Si: silicon with 2 O and 2 P added, and 2 Si removed, in charge state +1, structure 06bcbe by DFT (r2SCAN) -> energy from the start -2.70 eV
InAs: the InAs(110) surface with 1 O and 1 Si added, structure 1be252 by DFT (r2SCAN) -> energy from the start -0.78 eV
HfO2: monoclinic HfO2 with 2 C and 1 N added, and 1 O removed, in charge state +1, structure 6cff34 by PBEsol -> energy from the start 0.88 eV
BN: monolayer hexagonal BN with 2 B and 2 O added, and 1 N removed, structure fc8a4b by PBEsol -> energy from the start -3.70 eV
ZrO2: monoclinic ZrO2 with 1 C and 2 Y added, and 2 Zr removed, structure 665d52 by PBEsol -> energy from the start -0.31 eV
SiC: 4H-SiC with 3 O added, structure 8d37e5 by PBEsol -> energy from the start -0.98 eV
AlN: AlN with 2 O added and 3 N removed, in charge state +2, structure f7d151 by PBEsol -> energy from the start -0.43 eV
SiO2: α-quartz with 2 N and 1 O added, structure 858e27 by DFT (r2SCAN) -> energy from the start -1.62 eV
Ge: germanium with 1 B, 1 C and 1 H added, and 2 Ge removed, structure b6e12f by PBEsol -> energy from the start -0.43 eV
GaN: GaN with 2 C added and 1 N removed, structure 30f7e3 by PBEsol -> energy from the start -0.14 eV
Ru: the Ru(0001) surface with 2 C and 2 O added, structure 4fc74c by DFT (r2SCAN) -> energy from the start -0.72 eV
Al2O3: α-Al2O3 with 1 Al, 1 F and 2 N added, and 3 O removed, in charge state +2, structure 3cfcc1 by PBEsol -> energy from the start -0.29 eV